r2SCAN meta-GGA predicts that NbV4B6 (space group Cmmm) has a B–B nearest-neighbor distance of 1.78 Å, a NN V–B separation of 2.23 Å and a NN Nb–B separation of 2.36 Å.
r2SCAN meta-GGA predicts that K3Ho(PO4)2 (space group P21/m) has a NN P–O separation of 1.53 Å, a NN Ho–O separation of 2.23 Å and a NN K–O separation of 2.58 Å.
r²SCAN+U gives Rb2TlFeO4 (space group I-4) a NN Fe–O separation of 1.88 Å, a NN Tl–O separation of 2.15 Å and a NN Rb–O separation of 2.80 Å.
r2SCAN meta-GGA gives Ca2NpO4 (space group Pbam) a NN Np–O separation of 2.20 Å and a NN Ca–O separation of 2.31 Å.
r2SCAN meta-GGA gives CeEuCu4Si4 (space group P4/mmm) a Si–Si nearest-neighbor distance of 2.39 Å, a NN Cu–Si separation of 2.40 Å, a NN Ce–Si separation of 3.12 Å and a NN Eu–Si separation of 3.12 Å.
r2SCAN meta-GGA gives Cs3Ir2H9 (space group P63/mmc) a NN Ir–H separation of 1.61 Å and a NN Cs–H separation of 3.14 Å.
r2SCAN meta-GGA predicts that ScPdAl4 (space group Cmcm) has a NN Pd–Al separation of 2.44 Å, an Al–Al nearest-neighbor distance of 2.67 Å and a NN Sc–Al separation of 2.85 Å.
r2SCAN meta-GGA gives Ti3Zn (space group I4/mmm) a Ti–Ti nearest-neighbor distance of 2.78 Å and a NN Ti–Zn separation of 2.78 Å.